Calculated properties

[DFT-PBEsol] GaNbO₄ in No. 82: formation enthalpy = -2.34 eV per atom